Calculations on gaseous BiPh2 (name: diphenylbismuth) with B2GP-PLYP-D3(BJ)//ωB97X-D3(BJ) (remark: not checked against measurements) yield a vertical IE of 6.63 eV, an adiabatic ionisation potential (AIP) of 6.58 eV, an EA_vert of 1.37 eV, an electron affinity E(optimized neutral) − E(optimized anion) of 1.48 eV and a first VDE of the corresponding monoanion of 1.46 eV.